r2SCAN+SOC predicts that Ag2TeSe2S (space group No. 9) (remark: The undoped crystal's own electrons and holes change the coefficient by 10 μV/K or more up to 10¹⁸ per cm³ at 600 K and up to 10¹⁹ at 900 K, and the second set's often at heavier doping and lower temperature too. Those values hang on the gap, and on giving electrons and holes the same relaxation time. r2SCAN usually makes a gap too narrow. HSE06 gives these bands a gap of 1.24 eV) has an equilibrium electron-hole pair density of the undoped crystal at 600 K of 7.6e+16 cm^-3 and an equilibrium electron-hole pair density of the undoped crystal at 900 K of 2.1e+18 cm^-3.

r2SCAN+SOC predicts that Ge2Sb2Se5 (space group P-3m1) (remark: The undoped crystal's own electrons and holes change the coefficient by 10 μV/K or more up to 10¹⁸ per cm³ at 600 K and up to 10¹⁹ at 900 K, and the second set's often at heavier doping and lower temperature too. Those values hang on the gap, and on giving electrons and holes the same relaxation time. r2SCAN usually makes a gap too narrow. HSE06 gives these bands a gap of 0.38 eV) has an equilibrium electron-hole pair density of the undoped crystal at 300 K of 1.5e+16 cm^-3, an equilibrium electron-hole pair density of the undoped crystal at 600 K of 9.6e+17 cm^-3 and an equilibrium electron-hole pair density of the undoped crystal at 900 K of 7e+18 cm^-3.